| Compound | Symmetry | Method | Remark | Energy of formation [eV per atom] |
|---|---|---|---|---|
| tetragonal In4NP3 | P-4m2 | SevenNet-l3i5+D3(BJ) (machine-learned potential) | - | -0.07 |
| La2PtCu | Amm2 | HSE | - | -0.74 |
| tetragonal B2InN2P | I-4m2 | GGA-PBEsol | - | -0.08 |
| monoclinic Al3In2P4Sb | Cm | r²SCAN-L | doubtful: it includes the strain energy of another functional's geometry | -0.48 |
| rhombohedral I2KTl | R3m | r²SCAN+SOC | - | -1.27 |
| MoIr2Al | P4/mmm | r²SCAN | - | -0.69 |
| Ti6CoSe2 | P-62m | MACE-MPA-0 (machine-learned potential) | - | -0.65 |
| cubic GeLiZn | F-43m | SevenNet-l3i5 (machine-learned potential) | - | 0.06 |
| triclinic Po3S4Se2 | P1 | SCAN | doubtful: it includes the strain energy of another functional's geometry | 0.05 |
| KHg2GaSe4 | I-4 | HSE | - | -0.58 |
| cubic Mo4ScTa | F-43m | PET-MAD-S 1.6 (machine-learned potential) | - | -0.04 |
| tetragonal AlBaCdPt2 | I-4m2 | HSE | - | -0.74 |
| orthorhombic AuPt2Zn | Pmm2 | rMS-RPBEl | - | -0.20 |
| monoclinic AgO4TaTl2 | Cm | GGA-PBEsol | - | -1.46 |
| Ba3Cu2AgO6 | C2/m | HSE | - | -1.50 |
| tetragonal PbSSeSn2Te | I4mm | PET-MAD-S 1.6 (machine-learned potential) | - | -0.43 |